Calculated properties

## amorphous InGaZnO$_4$ (a-InGaZnO$_4$), O atom (bonded to 2 In and 1 Ga; 3.30 Å from the defect) at an O vacancy holding one H (charge -1; as H on metal; the missing O was bonded to 2 Ga and 1 Zn; nearest metals In at 2.0 Å, In at 2.1 Å, In at 2.4 Å, Ga at 2.8 Å and Ga at 3.5 Å)
r2SCAN results
remark: not checked against measurements; a learned potential made the glass; it may ionize in a larger cell; metals trap two of the electrons, and in HSE06 such forms are almost never as stable as charge +1; without the cell's charged background, about 0.2 eV higher per unit of positive charge; with the core hole its sign may differ
initial-state O 1s binding-energy shift (relative to its element's mean in the defect-free film): -0.49 eV
initial-state O 1s binding-energy shift (relative to the same atom without the defect): 0.00 eV